DFT results

According to RPBE, asymmetric Σ3 (33-1)/(1 1 13) tilt boundary about [1-10] in face-centred cubic rhodium (remark: the same calculation in r2SCAN missed its lab check) has an EGB of 0.987 J m⁻². At the PBEsol ΔSCF on r2SCAN+rVV10 geometries level, a C atom (bonded to 2 H, C and Al; one of 3 alike) of intact adsorbed AlEt3 on Ru(0001) slab with an ordered (2×2) overlayer of O adatoms in threefold hcp positions (¼ monolayer) (at a coverage of 0.99/nm²) (remark: its lab check passed, but had no case like this) shows a C 1s BE (vs. EF, one-point calibration to experiment) of 282.94 eV. At the r2SCAN level, a Ga atom (bonded to 5 O; 2.41 Å from the defect) at interstitial H (charge -1; as a hydroxyl; nearest metals Ga at 2.4 Å, Ga at 2.7 Å, In at 2.7 Å, Ga at 2.8 Å and Ga at 3.1 Å) in a-In–Ga–Zn–O with cation ratio In:Ga:Zn = 2:1:1 (remark: such values missed their lab check; a learned potential made the glass; the structure isn't a minimum in HSE06; it may ionize in a larger cell; metals trap two of the electrons, and in HSE06 such forms are almost never as stable as charge +1) shows a quadrupole interaction constant C_Q of the ⁷¹Ga nucleus of -6.3 MHz and an electric-field-gradient (EFG) asymmetry η of 0.28. At the B2GP-PLYP-D3(BJ)//ωB97X-D3(BJ) level, gaseous IrI3 (name: iridium triiodide) (remark: not checked against measurements; includes a large, rough spin-orbit shift; a ground state's spin is unsure) shows an IP_vert of 8.00 eV. At the rev-vdW-DF2 level, Al(C2H5)3 adsorbed on Al/Ni-terminated NiAl(110) precovered with 6.4 Cl per nm² (0.94 nm² cell) (remark: the layer rearranges into a higher form than its reference, and a lower one may exist; it may split as it lands; the search may have missed a lower arrangement of the layer) shows a longest intra-adsorbate Al-C bond length of 2.04 Å and a maximum C-C bond length within the adsorbate of 1.54 Å. According to r2SCAN ΔSCF, a Zn atom (neighbours O at 1.97, 2.05, 2.05 and 2.09 Å; H at 1.72 Å; nearest metal In at 2.91 Å; 1.72 Å from the defect) at interstitial H (charge -1; as H on metal; nearest metals Zn at 1.7 Å, In at 1.8 Å, Zn at 2.8 Å, In at 2.8 Å and Ga at 2.9 Å) in am-InGaZnO4 (remark: not checked against measurements; a learned potential made the glass; usually not the lowest form at this charge; without the cell's charged background, about 0.2 eV higher per unit of positive charge) has a Zn 2p XPS binding energy shift vs. the mean over Zn atoms in the defect-free film of -0.15 eV. According to scalar-relativistic r2SCAN, a two-atom system of uncharged Tl and Pb in free space (lowest electronic state identified) has an energy of the highest occupied orbital at an internuclear distance of 1.6 Å of -4.92 eV, an energy of the highest occupied orbital at an internuclear distance of 1.8 Å of -4.62 eV, an energy of the highest occupied orbital at an internuclear distance of 2 Å of -4.38 eV, an energy of the highest occupied orbital at an internuclear distance of 2.2 Å of -4.17 eV, an energy of the highest occupied orbital at an internuclear distance of 2.4 Å of -4.38 eV and an energy of the highest occupied orbital at an internuclear distance of 2.6 Å of -4.53 eV. According to r2SCAN-D4/SMD//B3LYP-D4, the aqueous cleavage of the Ge-H bond of Ge(SiH3)2(OH)-H (a cluster model of SiGe) by F⁻ (3 further explicit waters, etchant at 1 mol/L, associative path) (remark: this method missed its lab check; no saddle was found, so a constrained structure stands in for it) has a ΔG of TS1 for Ge-F bond formation at 25 °C with respect to the separate reactants of 61.7 kJ/mol. At the PBEsol level, the band of the umbrella of CH3 bonded to N (mixed with the antisymmetric deformation of CH3 bonded to N; 2 modes per cell) at the reacting site after the step SiMe3(NMe2) → SiMe3* + NMe2* on bare monoclinic HfO2(-111) (1.3 nm² cell) (remark: not checked against measurements; the product may have lower forms; rough, from few k-points) shows a total in-plane IR intensity per cell (both components added) of 11 km/mol. According to ωB97M-V//r2SCAN+rVV10, Ta(NtBu)(NEt2)3 adsorbed on amorphous Si3N4 with 4.3 NH2 and 4.3 NH per nm² (coverage 0.43 × 10¹⁴ cm⁻², molecular state) (remark: not checked against measurements; one small patch, and a learned potential made the glass; the surface is metastable, as it has a lower form) has an adsorption energy E_ads (negative = exothermic) of -1.38 eV. At the ωB97M-V//PBE0-D3(BJ) in PySCF level, the gas-phase reaction SiH3OCH(CH2N(CH3)2)(CH3) → Hdmap + SiH2 (Hdmap: 1-dimethylamino-2-propanol) (remark: this method missed its lab check on main-group barriers; the saddle lies below the separated products) shows a transition-state enthalpy relative to reactants at 298 K, one step of 266.4 kJ/mol. According to ωB97M-V//ωB97X-D3(BJ), the gas-phase dissociative electron attachment e⁻ + CH3CF=CH2 → CH2=CF⁻ + CH3 (parent molecule: 2-fluoropropene) (remark: not checked against measurements) has an Eth (thermochemical, 0 K) of 3.01 eV. At the ωB97X-D3(BJ) level, gaseous Sb(OMe)3 (name: trimethoxoantimony) shows a shortest Sb–O bond length (central atom to ligand) of 1.930 Å, a longest centre–ligand distance r_max(Sb–O) of 1.955 Å, a smallest O–Sb–O bond angle of 93 deg and a θ_max(O–Sb–O) of 102 deg. According to ωB97M-V//ωB97X-D3(BJ), the gas-phase dissociation SnH2(iPr)⁻ → SnH2 + iPr⁻ (remark: not checked against measurements) has a D(0 K) of 3.46 eV. At the CCSD(T)//ωB97X-D3(BJ) level, dissociative ionization of gaseous SiCl2(C2H4) by electron impact to give SiCl2 + C2H4⁺ + 2 e⁻ (remark: not checked against measurements) shows an Eth (thermochemical, 0 K) of 11.39 eV. According to RPBE, a single Pd adatom on W(110) (unreacted with the surface) (remark: the same calculation in r2SCAN+rVV10 missed its lab check) has an E_bind vs. free atom (> 0 if bound) of 3.97 eV. According to RPBE on rescaled rev-vdW-DF2 geometries, one iodine atom incorporated in gamma-phase TiAl at the aluminum lattice site 5.5 Å below the (110) surface terminated by aluminum (orientation given in four-atom-cell notation) (remark: the same calculation in rev-vdW-DF2 missed its lab check on pure metals) has an energy to replace one aluminum atom with iodine, referred to gaseous HI less half a molecule of H2 and to solid aluminum of 2.98 eV. According to r2SCAN+rVV10, wurtzite-type Al0.67Sc0.33N containing Hf at 18.8% of cation sites and charge-balancing cation vacancies at 6.25% of cation sites (zero stress, one Al20Sc16Hf9N48 special quasirandom structure (SQS)) has a piezoelectrically stiffened longitudinal sound velocity along the c axis of 6.65 km/s. At the r2SCAN+rVV10 level, Li-P co-doped wurtzite AlN with 8.33% Li and 8.33% P on the cation sites (single-domain, fully relaxed Al40Li4P4N48 supercell, one special quasi-random structure) (remark: not checked against measurements) shows a piezoelectric coefficient e33 of 1.28 C/m2, a piezoelectric coefficient e31 of -0.55 C/m2, a piezoelectric coefficient e15 of -0.27 C/m2 and an effective piezoelectric stress coefficient e31,f of a clamped film of -0.98 C/m2. At the r2SCAN ΔSCF on r2SCAN+rVV10 geometries level, a surface Ge atom (bonded to 3 Ge, and to N of the adsorbate; 0.7 Å below the adsorbate-free surface's top heavy atom) beside intact adsorbed aniline on bare Ge(100), with buckled dimers (p(2×2)) (coverage 0.78 per nm²) (remark: a 3p hole stands in for the 3d one) shows a Ge 3d5/2 core-electron binding energy (CEBE) from the adsorbate-free substrate's vacuum level on a scale anchored to one measured line of 34.20 eV, a ΔBE(Ge 3d5/2) vs. the substrate peak of 0.41 eV, a Ge 3d5/2 initial-state shift vs. the substrate line of 0.30 eV and a final-state contribution to the Ge 3d5/2 core-level shift relative to the substrate peak of 0.11 eV. According to HSE06, the N interstitial in ordered In0.75Al0.25As [P-43m] (ordered compound, μi set to the pure elements) (remark: a lower state may be missing; not checked against measurements) has a defect formation enthalpy with the Fermi energy at midgap of 2.66 eV, a q minimizing the formation energy E_f(q) at EF = Eg/2 above the VBM of 0.00 e, a defect formation energy at the valence band maximum (q = +1) of 2.36 eV, a defect formation energy at the valence band maximum (q = 0) of 2.66 eV and a defect formation energy at the valence band maximum (q = -1) of 3.66 eV. At the binary-encounter-Bethe (BEB) theory on Hartree-Fock orbitals with an ωB97M-V threshold level, gaseous Ir(MeCp)(C2H4)2 (name: bis(ethylene)(methylcyclopentadienyl)iridium) (remark: not checked against measurements; Hartree-Fock's electronic state may differ from DFT's) shows a total electron impact ionisation cross-section at 50 eV of 28.4 Å², a total electron impact ionisation cross-section at 70 eV of 30.0 Å², a total electron impact ionisation cross-section at 100 eV of 29.1 Å², a total electron impact ionisation cross-section at 200 eV of 23.1 Å², a total electron impact ionisation cross-section at 500 eV of 13.6 Å² and a total electron impact ionisation cross-section at 1000 eV of 8.22 Å². According to HSE06, Nb on Si's site in α-quartz SiO2 [P3221] (in its lowest form at each charge) (remark: the supercell may bias an open shell's anisotropy; not checked against measurements) has a defect level E(+1/0) − Ev, hydrostatic strain with ΔV/V₀ = -1.5% of 4.699 eV, a defect level E(+1/0) − Ev, hydrostatic strain with ΔV/V₀ = +1.5% of 4.675 eV, a (+1/0) charge transition level above the VBM at -2% biaxial strain in the (001) plane of 4.676 eV, a (+1/0) charge transition level above the VBM at +2% biaxial strain in the (001) plane of 4.694 eV, an ε(+1/0) − E_VBM for the lowest-energy orientation under [100] uniaxial stress at -1% strain of 4.692 eV and an ε(+1/0) − E_VBM for the lowest-energy orientation under [100] uniaxial stress at +1% strain of 4.684 eV. According to optB88-vdW//rev-vdW-DF2, Mo(CO)5* dissociation into Mo(CO)4* and CO* on Mo(111) (remark: the same calculation in rev-vdW-DF2 missed its lab check) has an Ea from the adsorbed reactant of 0.07 eV. At the ωB97X-D3(BJ) level, gaseous Ag(PH3)⁺ (singlet, cation of: (phosphine)silver) shows a Hirshfeld atomic charge of Ag of 0.61 e and a Hirshfeld charge of the phosphine ligand of 0.39 e. At the LDA level, monoclinic (P21/c) HfO2 with V on 6.25% of the cation sites and N on 3.12% of the anion sites (stress-free, one quasi-random Hf30V2O62N2 cell) (remark: not checked against measurements) shows a smallest of the three pseudocubic lattice parameters of 5.043 Å, a bpc (apc ≤ bpc ≤ cpc) of 5.117 Å and a longest cell edge in the pseudocubic setting of 5.210 Å. At the PBE0-D3(BJ)/SMD//B3LYP-D4 level, Ge(OH)2F-OSiH3 + F⁻(aq) (Ge–O cleavage, SiGe oxide cluster model) (3 additional explicit water molecules, 1 M etchant, associative mechanism) (remark: this method missed its lab check) shows a Gibbs free energy of activation ΔG‡ at 25 °C for the greatest climb from the reactants or any previously reached minimum of 54.1 kJ/mol and a common logarithm of the transition-state theory (TST) rate per bond per second in 1 molar etchant at 25 °C of 3.3. At the ωB97M-V//ωB97X-D3(BJ) level, the gas-phase dissociation InMe(NEtMe)⁺ → In(NEtMe)⁺ + CH3 (remark: not checked against measurements) shows a D(0 K) of 1.74 eV. According to HSE06 on r2SCAN geometries, an O atom (bonded to 2 In, 1 Ga and 1 Zn; 3.58 Å from the defect) at interstitial H (charge +1; as a hydroxyl; nearest metals Ga at 2.3 Å, Zn at 2.5 Å, In at 2.6 Å, In at 2.9 Å and Ga at 2.9 Å) in a-In–Ga–Zn–O with cation ratio In:Ga:Zn = 1:3:6 (remark: such values missed their lab check; a learned potential made the glass) has a nuclear quadrupole coupling constant C_Q of ¹⁷O of -3.41 MHz. At the HSE06 ΔSCF on r2SCAN geometries level, a defect pair of Sn on the Zn site and Li on the Zn site in wurtzite zinc monoxide [P63mc] (charge +1, atom: Sn with 5 O at 1.97 to 2.15 Å, part of the defect) (remark: such values missed their lab check, which had only other elements) shows a Sn 3d core-level binding energy shift relative to substitutional Sn on the Zn site in charge state +2 of -1.12 eV. At the PBE0-D3(BJ) level, the gas-phase reaction SiH2(NCMe) → SiH2 + MeCN (NCMe: acetonitrile) (remark: not checked against measurements) shows a bond dissociation enthalpy at 298 K of 109.5 kJ/mol and a reaction entropy at 298 K and 1 bar of 129 J/(mol K). At the B2GP-PLYP-D3(BJ)//ωB97X-D3(BJ) level, gaseous ReH2 (name: rhenium dihydride) (remark: not checked against measurements) shows an anion vertical detachment energy of 1.47 eV.